Simulation summary

[r²SCAN] cubic CaMg4Y (space group F-43m): formation energy per atom = -0.1 eV atom⁻¹
[r²SCAN] orthorhombic Fe5Hf6Mo (space group Cmmm): formation energy per atom = -0.1 eV atom⁻¹
[r2SCAN+rVV10] Ac2Ni2Br (space group R-3m): formation energy per atom = -0.9 eV atom⁻¹
[r2SCAN+rVV10] La4Te2SeS (space group P2/m): formation energy per atom = -2.1 eV atom⁻¹
[r²SCAN] tetragonal GaScZr2 (space group P4/mmm): formation energy per atom = -0.3 eV atom⁻¹
[r2SCAN+rVV10] orthorhombic S7Sr3U (space group Imm2): formation energy per atom = -1.9 eV atom⁻¹
[r²SCAN] rhombohedral Cu4MgY3 (space group R-3m): formation energy per atom = -0.2 eV atom⁻¹
[r²SCAN] monoclinic AgAl2La2 (space group C2/m): formation energy per atom = -0.4 eV atom⁻¹
[r2SCAN+rVV10] C18H34B2FeN2 (space group P-1): formation energy per atom = -0.1 eV atom⁻¹
[r2SCAN+rVV10] orthorhombic GaSnSr2Te5 (space group Cmc21): formation energy per atom = -1.0 eV atom⁻¹
[r²SCAN] orthorhombic Cu2NbPd (space group Pmmn): formation energy per atom = -0.1 eV atom⁻¹
[r²SCAN] rhombohedral HgNa4Pu3S8 (space group R-3m): formation energy per atom = -1.6 eV atom⁻¹
[r2SCAN+U] orthorhombic CoO5Te2 (space group Pbcn): formation energy per atom = -1.2 eV atom⁻¹
[r2SCAN+rVV10] monoclinic Bi2I3PSr6 (space group C2/m): formation energy per atom = -1.5 eV atom⁻¹
[r2SCAN+rVV10] In2SnGeBr6 (space group P4mm): formation energy per atom = -0.6 eV atom⁻¹
[r²SCAN] tetragonal MnScSi (space group P4/nmm): formation energy per atom = -0.6 eV atom⁻¹